DFT results

Within rev-vdW-DF2, the band of the O-H stretch of weakly hydrogen-bonded OH bonded to Si (the 3rd highest in wavenumber of 3 such; one mode per cell) at the reacting site after the step O-H* + HfCp2Cl2 → O-Hf(C5H5)2Cl* + HCl on hydroxylated α-cristobalite SiO2(101) (single silanols, 4.9 OH/nm²) (1.6 nm² per periodic cell) (remark: such values missed their lab check in r2SCAN+rVV10; the product may have lower forms) is found to have a harmonic frequency of 3545 cm^-1.
The band of the symmetric Si-C stretch of CH3 bonded to Si (one mode per cell) at the reacting site after the step O-H* + SiMe2(NMe2)2 → O-SiMe2(NMe2)* + HNMe2 on hydroxylated α-Al2O3(0001) with a bridging OH density of 15.3 nm⁻² (1.4 nm² per periodic cell) was studied in PBEsol (remark: such values missed their lab check in r2SCAN+rVV10; the product may have lower forms), where its harmonic frequency equals 666 cm^-1.
Substitutional Zr on the Hf site neighboring interstitial H in hafnia (HfO2) (space group Pca21) (charge -1, C1 symmetry, local vibrational mode: the 3rd highest of 3) was studied in HSE06 at r²SCAN's lattice, where its harmonic vibrational frequency equals 1119 cm^-1.
Within r2SCAN, substitutional Al on the La site neighboring interstitial H in hexagonal lanthana (charge +1, C1 but nearly Cs symmetry, local vibrational mode: the 5th highest of 7, mainly a stretch of O-Al) (remark: its lab check passed, but had no case like this) is found to have a harmonic vibrational frequency of 668 cm^-1 and a harmonic vibrational frequency with ¹⁸O substituted for ¹⁶O at an O site 1.80 Å from the defect Al atom of 652 cm^-1.